With r2SCAN+rVV10, we obtain for one CO2 molecule in a-GeSe<sub>2</sub> (bottleneck of one cell, d(center–nearest atom) = 2.28 Å in the unperturbed host, guest–host d<sub>min</sub> = 3.00 Å for O···Se) (remark: not checked against measurements; a learned potential made the glass) an activation energy for permeation, from the gas phase to the top of the easiest path through the glass of 0.41 eV, a migration barrier from the lowest-energy site to the highest saddle point on the most favorable path through the glass of 0.83 eV and a change in the permeation barrier due to zero-point motion of 0.02 eV.

With r2SCAN on r2SCAN+rVV10 geometries, we obtain for one triplet O2 molecule in a-Zr<sub>2</sub>Al<sub>2</sub>O<sub>7</sub> (remark: not checked against measurements; a learned potential made the glass; the search can miss sites where the gas takes an electron or reacts; for the intact gas, which may also react with the glass; may be too low, as a cell with no path isn't counted; in some cells the gas is partly an ion, which semilocal DFT favours, or some of the gas's spin passes to the glass, or a lower path may be missing) a median permeation barrier over 3 cells (highest point on the lowest-barrier path through the glass, relative to the free gas) of 4.69 eV and a median migration energy E<sub>m</sub> of 3 model cells (deepest site to the peak of the lowest-barrier path across the glass) of 3.46 eV.